1. Hf4SSe6Te (space group P3m1), neutral selenium vacancy (site 5 of 6), 36-atom host supercell: MS-PBEl electronic density of states near the Fermi level (within about 0.4 eV) 0.323 states/eV per atom
2. SrMg4AgZn2 (space group R-3m): HSE06 electronic density of states near the Fermi level (within about 0.4 eV) 0.361 states/eV per atom
3. AuAg8In3 (space group P3m1), neutral In-on-Au antisite, 48-atom cell: r2SCAN (remark: doubtful) electronic density of states near the Fermi level (within about 0.4 eV) 0.239 states/eV per atom
4. Zr3TiTa2Ge4 (space group Amm2): r2SCAN electronic density of states near the Fermi level (within about 0.4 eV) 0.458 states/eV per atom, shear modulus (VRH average) 98.07 GPa, Young's modulus (Voigt–Reuss–Hill average) 243.4 GPa, enthalpy of mixing ΔH_mix from the P4/mbm end members Ti2TaGe2 and Zr2TaGe2 16.37 meV/atom, ν_VRH 0.241, aggregate compressional wave velocity VP 5.629 km/s